Pd6Ag5Zn [Cmmm, No. 65]
functional: r2SCAN meta-GGA
minimum palladium–zinc bond distance d_min: 2.70 angstrom
minimum palladium–silver bond distance d_min: 2.72 angstrom

FePdSb4 [P2/m]
functional: r2SCAN meta-GGA
average QTAIM charge of Fe: 0.01 e
average QTAIM charge of Pd: -0.50 e
average QTAIM charge of Sb: 0.12 e